Q: What does r²SCAN give for the L12 Pt₃In(111) surface?
A: The WF is 4.90 eV.